Calculated properties

formula & symmetry & system & functional & remark & E_f [eV per atom] & observed \\
\hline
Al9 Nb1 Ta1 Ti1 & Cm, No. 8 & - & PBE & doubtful: it includes the strain energy of another functional's geometry & -0.38 & - \\
Al3 Ga6 In1 P12 Sb2 & C2, No. 5 & - & PBEsol & - & -0.21 & - \\
C5 Mo1 Nb1 Si3 & Cm, No. 8 & - & PET-MAD-S 1.6 (machine-learned potential) & - & 0.13 & - \\
Al2 Se1 Te1 & P-6m2, No. 187 & - & PET-OMat-S+D3(BJ) (machine-learned potential) & - & -0.44 & - \\
Ag2 Mo3 Pt2 W1 & Pm, No. 6 & - & r2SCAN & doubtful: it includes the strain energy of another functional's geometry & 0.24 & - \\
S6 Se1 Sn4 Te1 & R3m, No. 160 & - & PET-OMAD-S (machine-learned potential) & - & -0.37 & - \\
Al1 In1 N4 Sc2 & C2/m, No. 12 & - & PET-OMat-S (machine-learned potential) & - & -1.13 & - \\
As6 Cs3 In2 K9 & Pm, No. 6 & - & r²SCAN+D3(BJ)-ATM & doubtful: it includes the strain energy of another functional's geometry & -0.56 & - \\
Ge2 Pd1 Pt1 & P21/m, No. 11 & - & LDA & doubtful: it includes the strain energy of another functional's geometry & -0.53 & - \\
Li5 Sn2 & R-3m, No. 166 & - & PBE & - & -0.41 & formation enthalpy = -282 kJ/mol (δ) \\
Ga5P3As2 & R3m & - & PET-MAD-S 1.6 (machine-learned potential) & - & -0.48 & - \\
titanium disulfide & P-3m1, No. 164 & - & optB88-vdW & - & -1.64 & formation enthalpy = -407.1 kJ/mol (298 K) \\
Ca2 In1 N1 & Cmcm, No. 63 & - & PET-OMAD-S (machine-learned potential) & - & -0.78 & - \\
Ge2 Sb1 Sc1 Te5 & P3m1, No. 156 & - & LDA & doubtful: it includes the strain energy of another functional's geometry & -0.39 & - \\
Bi2 S2 Se1 & P2/m, No. 10 & - & RPBE+D3 & - & -0.41 & - \\
Ge1 Si10 Sn1 & Pm, No. 6 & - & RPBE & doubtful: it includes the strain energy of another functional's geometry & 0.07 & - \\
Ag1 Au2 F8 Na1 & I422, No. 97 & - & LAK & doubtful: it includes the strain energy of another functional's geometry & -1.75 & - \\
HfZrSn2Se8 & - & sheet & PBE & doubtful: it includes the strain energy of another functional's geometry & -0.79 & - \\
Ge1 Li4 S6 Si1 & Cm, No. 8 & - & PBE & - & -0.99 & - \\
ilmenite CdSnO3 & R-3 & - & LDA & doubtful: it includes the strain energy of another functional's geometry & -1.79 & - \\
S1 Se3 Sn2 & P21/m, No. 11 & ultrathin sheet, 1-layer & r2SCAN & doubtful: it includes the strain energy of another functional's geometry & -0.43 & - \\
As3 In6 P2 Sb1 & Cm, No. 8 & - & PBE & - & -0.20 & - \\
L1₀-ordered AuAg & - & - & PBEsol & doubtful: it includes the strain energy of another functional's geometry & -0.03 & Ag0.5Au0.5 (alloy, Fm-3m): formation enthalpy = -0.95 kcal/mol, or -0.0412 eV/atom (solid solution) \\
Sc3In2GaN6 & C2/m & - & PET-OMAD-S (machine-learned potential) & - & -0.98 & - \\
S3 Se1 W2 & Cm, No. 8 & - & LDA & doubtful: it includes the strain energy of another functional's geometry & -0.91 & - \\
Ge1 O6 Ti2 & C222, No. 21 & - & rSCAN & doubtful: it includes the strain energy of another functional's geometry & -2.69 & - \\
γ-molybdenum monocarbide & - & - & PBE & - & -0.19 & formation enthalpy = -8.4 kJ/mol, or -0.0435 eV/atom (simple hexagonal, 298 K) \\
Al1 Ga1 In6 Te8 & Amm2, No. 38 & - & LDA & doubtful: it includes the strain energy of another functional's geometry & -0.22 & - \\
Ga1 In2 N7 Sc2 Y2 & Imm2, No. 44 & - & PET-OMat-S (machine-learned potential) & - & -0.93 & - \\
Mn2SeTe & P4mm & - & rev-vdW-DF2 & - & -0.17 & - \\
Nb1 S2 Te6 W3 & - & ultrathin sheet & r²SCAN+rVV10 & doubtful: it includes the strain energy of another functional's geometry & -0.29 & - \\
Cd1 F4 Pb1 & R-3m, No. 166 & - & PBE & - & -2.27 & - \\